First-principles data

HfAu2 [I4/mmm, no. 139], at 9 GPa by r²SCAN (remark: without LO-TO splitting) => highest optical phonon frequency at Γ 161 cm⁻¹
AgAs2BiSe6, freestanding sheet by HSE06@PBE (remark: doubtful) => electron affinity 4.7 eV
RbTlRuF6 [F-43m, no. 216] by GGA-PBEsol => spin polarization ratio near the Fermi energy -100 %, largest atomic spin magnetic moment 1.503 Bohr magnetons
La2Cu3Al4Ge [P-4m2, no. 115] by HSEsol+SOC => theoretical electronic band gap 0.0 eV
K2TaBr6 [Fm-3m, no. 225], -1.2% uniaxial strain along [110] by r2SCAN+SOC => N(E) within ~0.2 eV of EF 0.845 states/eV per atom
Ta2RhTe6 [C2/m] by HSE => theoretical electronic band gap 0.0 eV
Hf2TaWS8 [P3m1, no. 156] by rVV10 => elastic stiffness coefficient c33 49.88 GPa, elastic stiffness coefficient c44 13.49 GPa, ν (Hill average) 0.230
CdGeTe2 [P4/mmm] by TASK => N(E) within ~0.2 eV of EF 0.141 states/eV per atom
V5Mo2 [I4/mmm] by GGA-PBEsol => bulk modulus B 219 GPa
ZnS (zinc sulfide) [P3m1, no. 156] by SCAN0 => theoretical electronic band gap 4.4 eV; vs expt.: ZnS (sphalerite, F-43m): band gap = 3.6 eV (at Γ)
Lu2S2Te [Immm, no. 71], on the lattice of Y2S2Te by HSE => theoretical minimum direct energy gap 3.077 eV
La6Sb3PSe2 [C2/m, no. 12], on the lattice of La6As3PSe2 by r²SCAN => average distance from each atom to its closest neighbor 3.020 Å, average distance from the Sb site to its 6 nearest neighbors 3.134 Å
NaTiSe4 [P21/c, no. 14], +2% biaxial strain in the (010) plane by DSH => theoretical electronic band gap 2.1 eV
Mg2InVO6 [R3, no. 146] by evGW0@r2SCAN => theoretical electronic band gap 4.0 eV
Lu2PN2 [I4/mmm, no. 139] by GGA-PBEsol (remark: doubtful: the cell is unstable against strain in DFT) => elastic stiffness coefficient c11 159.8 GPa, elastic stiffness coefficient c12 55.74 GPa, elastic stiffness coefficient c13 36.07 GPa, elastic stiffness coefficient c33 187.2 GPa, elastic stiffness coefficient c44 35.50 GPa
C14H14N4O4 [P-1], at 2 GPa by optB86b-vdW => theoretical electronic band gap 1.5 eV
CuGa2Te4 [Aem2, no. 39] by TM (remark: doubtful: it includes the strain energy of another functional's geometry) => formation energy per atom -0.2 eV per atom
MgZrCu [P4/nmm, no. 129] by r²SCAN => bulk modulus B 73 GPa
CdSc2Zr [P4/mmm, no. 123] by PET-OMat-S (machine-learned potential) => average volume per atom 23 A^3/atom
NbRuGe [P-6m2] by PET-OMAD-S (machine-learned potential) => lowest Γ-point phonon frequency excluding acoustic modes (imaginary reported as negative) 84.82 cm⁻¹
Ta2WMo5 [I4/mmm, no. 139] by GGA-PBEsol => bulk modulus B 269 GPa
Y3PdNiCuSi3 [P-6, no. 174] by HSE => theoretical electronic band gap 0.0 eV
HfZrTi2Cr2Ru2 [P-4m2, no. 115] by GGA-PBEsol => net magnetization 0.4 Bohr magnetons per atom
Sn4N [Cmce] by r²SCAN => formation energy per atom 0.5 eV per atom